| Crystal | Space group | System | Method | Volume per atom [A^3/atom] |
|---|---|---|---|---|
| AlB5P5As | Pm, no. 6 | under uniaxial strain of +1% in the [010] direction | PET-OMat-S (machine-learned potential) | 13.5 |
| YVOSe2 | C2/m, no. 12 | at p = 2.5 GPa | MACE-MPA-0 (machine-learned potential) | 18.3 |